compound  symmetry  case  functional  remark  result
HfO2  Pca21  Sr on Hf's site next to interstitial H, in its lowest form at each charge  DD-r2SCAN  not checked against measurements  relaxation volume (charge -3, Fermi level at the valence band top) 17.4 Å³; relaxation volume (charge -3, Fermi level at the conduction band bottom) 12.0 Å³; slope of the formation energy with tensile biaxial strain in the (001) plane (charge -3, Fermi level at the valence band top) -238 meV/%; slope of the formation energy with tensile strain under uniaxial stress along [100] (charge -3, Fermi level at the valence band top) -24 meV/%
amorphous SiO2 surface with 4.1 fluorine atoms per square nanometer  -  etch step (*O)SiF3 + NF3(g) → *ONF2 + SiF4(g) (NF3 breaking the last Si-O back bond; once the site has reacted with 2 HF), four-coordinate Si site, Si-F = 1.56/1.57/1.57 Å and Si-O = 1.60 Å in the initial state, 1.60 Å bond dissociates, 1.45 nm² periodic cell  r2SCAN+rVV10  not checked against measurements; one patch of a glass that a learned potential made; one site of one small amorphous model; the surface is metastable, as it has a lower form  adsorption energy before reaction (negative if bound) -0.23 eV; reaction energy (from the separated reactants to the separated products) -0.32 eV
amorphous Ga-Zn-O with Ga:Zn = 1:5  -  Zn atom (bonded to 5 O; to 4 O without the defect; 2.36 Å from the defect) at interstitial H (charge -1; as a hydroxyl; nearest metals Zn at 2.2 Å, Zn at 2.3 Å, Zn at 2.3 Å, Zn at 2.4 Å and Zn at 2.5 Å)  r2SCAN  not checked against measurements; a learned potential made the glass; it may ionize in a larger cell; metals trap two of the electrons, and in HSE06 such forms are almost never as stable as charge +1; without the cell's charged background, about 0.2 eV higher per unit of positive charge; with the core hole its sign may differ  initial-state Zn 1s binding-energy shift (relative to its element's mean in the defect-free film) -0.10 eV; initial-state Zn 1s binding-energy shift (relative to the same atom without the defect) -0.10 eV
hydrogen-passivated Si(100)-2×1 surface with one H bonded to each dimer Si atom  -  reaction Si-H* + AlEt3 → Si-Et* + AlHEt2 (ligand's swap with surface hydrogen), 1.18 nm² surface cell  r2SCAN+rVV10  so low a frequency is only rough  lower bound on the transition state's imaginary frequency 193 cm-1